r²SCAN predicts that a neutral Tl-on-Ba antisite in Ba2TlPCl2 in P-6m2 (24-atom cell, from the pure elements) has a ΔEf of 2.21 eV.
r²SCAN gives a neutral Zr-on-Mg antisite in MgZrAuAg in F-43m (32-atom cell, from the pure elements) a ΔEf of 1.10 eV.
MACE-MPA-0 (machine-learned potential) gives a neutral sulfur antisite on the selenium site in Pb₄S₂SeTe in C2 (supercell size: 32 atoms, reference: pure elements) a ΔEf of 0.18 eV.
r²SCAN predicts that a neutral lanthanum-site vacancy (13-fold site) in CaLa₂Zn in P4mm (supercell size: 32 atoms, reference: pure elements) (remark: doubtful) has a ΔEf of 1.59 eV.
SCAN predicts that a neutral molybdenum-site vacancy (site 2 of 3) in WMo₃Se₅Te₃ in Pm (supercell size: 24 atoms, reference: pure elements) (remark: doubtful: it includes the strain energy of another functional's geometry) has a ΔEf of 3.85 eV.
BLYP predicts that neutral interstitial carbon in ZrRh₆Ge₄ in P6̄m2 (supercell size: 33 atoms, reference: pure elements) (remark: doubtful: it includes the strain energy of another functional's geometry) has a ΔEf of 2.12 eV.
r2SCAN+rVV10 predicts that a neutral O vacancy (site 5 of 8) in Sc2GeO5 in C2/c (48-atom cell, from the pure elements) has a ΔEf of 4.65 eV.
r²SCAN gives neutral interstitial nitrogen in Mg₂TaPd₉ in P4/mmm (supercell size: 24 atoms, reference: pure elements) a ΔEf of 1.02 eV.
PBEsol gives a neutral In vacancy (site 4 of 6) in In6GaAlN8 in Cm (32-atom cell, from the pure elements) a ΔEf of 6.35 eV.
HSE06 gives a neutral rubidium-site vacancy in RbAlS₂ in C2 (supercell size: 32 atoms, reference: pure elements) (remark: doubtful: it includes the strain energy of another functional's geometry) a ΔEf of 4.26 eV.
optB86b-vdW predicts that a neutral rhodium-site vacancy in ScRhZn₄ in F4̄3m (supercell size: 24 atoms, reference: pure elements) (remark: doubtful: it includes the strain energy of another functional's geometry) has a ΔEf of 3.48 eV.
r²SCAN gives a neutral magnesium-site vacancy (5-fold site) in Mg₃MnN₃ in Cmcm (supercell size: 28 atoms, reference: pure elements) a ΔEf of 3.31 eV.
r2SCAN+SOC predicts that a neutral tin antisite on the titanium site (next to 1 Sn and 11 Ti) in Ti₈Sn in I4/mmm (27-atom supercell, Ti-rich conditions) (remark: doubtful: it includes the strain energy of another functional's geometry) has a ΔEf of 0.26 eV.
PET-OMAD-S (machine-learned potential) gives a neutral zirconium-site vacancy (5-fold site) in Zr₅Sb₃Se in P6₃/mcm (supercell size: 36 atoms, reference: pure elements) a ΔEf of 1.38 eV.
r2SCAN+rVV10 gives a neutral aluminum-site vacancy (site 4 of 6) in NiAgCu₂Al₆ in Cm (supercell size: 30 atoms, reference: pure elements) a ΔEf of 0.96 eV.
PBEsol predicts that a neutral ruthenium-site vacancy (site 1 of 3) in Ru₃CuAl₄ in P4/mmm (supercell size: 32 atoms, reference: pure elements) has a ΔEf of 1.38 eV.
r²SCAN gives a neutral cesium-site vacancy (site 1 of 3) in Cs₃RbTe₂ in P4̄m2 (supercell size: 24 atoms, reference: pure elements) a ΔEf of 2.84 eV.
MACE-MPA-0 (machine-learned potential) predicts that a neutral lanthanum antisite on the calcium site in CaMg₅La₂ in C2/m (supercell size: 32 atoms, reference: pure elements) (remark: doubtful: it relaxed to a cell whose proportions differ from the given one's by over 8%) has a ΔEf of -0.17 eV.
rVV10 predicts that a neutral tin antisite on the hafnium site in HfSnSe₂Te₂ in P3̄m1 (supercell size: 24 atoms, reference: pure elements) has a ΔEf of 2.58 eV.
HSE06 gives a neutral silicon antisite on the molybdenum site (15-fold site) in Mo₉NiSi₆ in C2 (supercell size: 32 atoms, reference: pure elements) (remark: doubtful: it includes the strain energy of another functional's geometry) a ΔEf of 1.62 eV.
BEEF-vdW predicts that a neutral platinum-site vacancy in RhPt₂B in Pmmn (supercell size: 32 atoms, reference: pure elements) (remark: doubtful: it includes the strain energy of another functional's geometry) has a ΔEf of 1.08 eV.
HSE06 gives a neutral calcium-site vacancy in Ca₂RuRh₃Si₄ in P4̄m2 (supercell size: 30 atoms, reference: pure elements) (remark: doubtful: it includes the strain energy of another functional's geometry) a ΔEf of 3.78 eV.
r2SCAN+D3(BJ) predicts that a neutral yttrium antisite on the lithium site in Cs₂LiYI₆ in Fm3̄m (supercell size: 40 atoms, reference: pure elements) (remark: doubtful: it includes the strain energy of another functional's geometry) has a ΔEf of 1.91 eV.
HSE06 gives a neutral gallium antisite on the ruthenium site in SrRuIrGa₂ in I4̄m2 (supercell size: 25 atoms, reference: pure elements) (remark: doubtful: it includes the strain energy of another functional's geometry) a ΔEf of -0.88 eV.
MS-PBEl predicts that neutral interstitial hydrogen in GeSi₅ in C222 (48-atom supercell, Si-rich conditions) (remark: doubtful: it includes the strain energy of another functional's geometry) has a ΔEf of 1.75 eV.
PBEsol gives a neutral titanium-site vacancy in a sheet of TiGeTe₄ (supercell size: 36 atoms, reference: pure elements) (remark: doubtful) a ΔEf of 3.36 eV.
optB88-vdW gives a neutral sulfur-site vacancy (site 7 of 10) in Zr₂Sn₂PtS₁₀ in P3m1 (supercell size: 45 atoms, reference: pure elements) a ΔEf of 1.68 eV.
r²SCAN predicts that a neutral cesium-site vacancy in Cs₂FeNiC₆N₆ in Fm3̄m (supercell size: 32 atoms, reference: pure elements) has a ΔEf of 4.49 eV.
r2SCAN+rVV10 gives a neutral native germanium interstitial in Ge₃SiC₄ in P6̄m2 (supercell size: 32 atoms, reference: pure elements) a ΔEf of 1.24 eV.
PBEsol predicts that a neutral nitrogen-site vacancy (site 2 of 8) in In₃GaAl₄N₈ in Cm (supercell size: 32 atoms, reference: pure elements) has a ΔEf of 3.70 eV.
PBEsol predicts that a neutral Ti vacancy in TiFe4Au in F-43m (24-atom cell, from the pure elements) (remark: doubtful) has a ΔEf of 4.19 eV.
HSE06+D3(BJ) gives a neutral oxygen-site vacancy (1-fold site) in C₂BiO₃ in C2/m (supercell size: 36 atoms, reference: pure elements) (remark: doubtful: it includes the strain energy of another functional's geometry) a ΔEf of 3.93 eV.